First-principles data

BaPdInSn (R3m) by PBEsol → bulk modulus 51 GPa